DFT results

(001)-oriented PdSn<sub>4</sub> surface [Ccce, #68], film thickness 13.1 Å by GGA-PBE (remark: doubtful) → DOS near E<sub>F</sub> (about ±0.2 eV) 0.512 states/eV per atom
(111)-oriented Si-I surface, 12.6 Å thick hydrogen-passivated film by HSEsol → electron affinity 3.65 eV
In4AlAs4Sb [I-4] by PBEsol+D3 → E<sub>f</sub> -0.22 eV per atom
In<sub>8</sub>Te<sub>3</sub>Se<sub>3</sub>S<sub>2</sub> [P3m1, #156] by PBE0 → theoretical largest gap near E<sub>F</sub> 1.325 eV, theoretical energy separation between the highest filled and lowest empty states 1.325 eV
NbWS<sub>4</sub>, phosphorus at the sulfur position (next to 1 Nb and 2 W) in a sheet, P doping level: 6.25% by GGA-PBE → DOS near E<sub>F</sub> (about ±0.4 eV) 0.495 states/eV per atom
ordered MoS<sub>0.5</sub>Se<sub>1.5</sub> [P2<sub>1</sub>/m, #11] by PBE+D3(BJ) → unit cell dimension a 5.613 Å, lattice parameter b 3.243 Å, c lattice constant 12.60 Å, D<sub>calc</sub> 6.673 g/cm^3, nearest-neighbor distance averaged over all atoms 2.463 Å, lattice angle β of the conventional cell 90.44 degrees
LiBeAs [P4/nmm], (100) surface, 7.5 Å film by HSE06@PBE → E<sub>vac</sub> − E<sub>VBM</sub> 4.47 eV
TaMoSe<sub>4</sub> [P-6m2, #187], iodine at the selenium position (next to 3 Mo), substituted fraction x = 1/16 by rev-vdW-DF2 (remark: doubtful: it includes the strain energy of another functional's geometry) → substitution energy 0.91 eV
Hf<sub>2</sub>Zr<sub>2</sub>Si<sub>4</sub>SeS<sub>3</sub> [I4mm, #107] by GGA-PBE (remark: doubtful) → G<sub>VRH</sub> 49.74 GPa, Young's modulus (Voigt–Reuss–Hill average) 122.7 GPa, VRH Poisson's ratio 0.234, polycrystalline longitudinal sound velocity 4.665 km/s, transverse acoustic velocity v<sub>T</sub> in polycrystalline form 2.750 km/s, Debye temperature Θ<sub>D</sub> from the average sound velocity 350.1 K
MgZnSe2, (11-20) film, about 8 Å thick ({110} on the underlying cubic axes), with O for the outermost Se by HSE06+D3(BJ)-ATM → E<sub>vac</sub> − E<sub>VBM</sub> 5.97 eV
(110)-oriented ordered K<sub>0.5</sub>Na<sub>0.5</sub>H surface [P4/mmm, #123], film thickness 12.8 Å by GGA-PBEsol (remark: doubtful: it includes the strain energy of another functional's geometry) → surface energy per unit area 0.10 J/m²
(100)-oriented AgCuNiSn surface [Pmn2<sub>1</sub>, #31], film thickness 8.9 Å by GGA-PBE (remark: doubtful) → DOS near E<sub>F</sub> (about ±0.2 eV) 0.566 states/eV per atom
C, phosphorus substitutional in a sheet, substituted fraction x = 1/32 by r2SCAN+D3(BJ) → electron affinity 4.06 eV
ZrSiC2 [R3m] by GGA-PBEsol → electron effective mass 0.49 m0
(100)-oriented ZrO<sub>2</sub> surface [Pca2<sub>1</sub>, #29], film thickness 5.3 Å by GGA-PBEsol → E<sub>vac</sub> − E<sub>VBM</sub> 7.36 eV
rock-salt InSe [Fm-3m, #225] by PET-OMat-S (machine-learned potential) → E<sub>f</sub> -0.44 eV per atom [expt.: InSe (phase not stated): formation enthalpy -28.2 kcal/mol, or -0.611 eV/atom (298 K, combustion calorimetry)]